First-principles data

Within HSE, Hg substituting for In in Ir3InB (R-3m) (1 in 7) (remark: doubtful: it includes the strain energy of another functional's geometry) is found to have an energy of substitution of 1.5 eV.
keithconnite (Pd₂₀Te₇) was studied in BEEF-vdW, where its density of electronic states g(E) within roughly 0.4 eV on either side of the Fermi level equals 0.451 states/eV per atom.
The (010) facet of SiGe (Cm) (5.9 Å film, hydrogen-capped) was studied in r²SCAN, where its ionization potential (IP) equals 4.8 eV.
Within optB88-vdW, AuSnAs (C2) is found to have an incompressibility of 47 GPa.